First-principles data

formula; symmetry; case; method; result
PtAu3; #139; (100) slab, 4.1 Å film; DFT (LDA); E_vac − E_F 5.87 eV
FePd2Au; #123; (110) slab, 7.8 Å film; DFT-PBEsol; net spin moment 0.93 μB/atom
Ti2TaNbN4; I4/mmm; (100) surface, 10.8 Å film; DFT (r2SCAN); N(E) within ~0.2 eV of E_F 0.424 states/eV per atom
BiGaO3; Pnma; (100) surface, 8.4 Å film; N12-SX; electron affinity χ 2.46 eV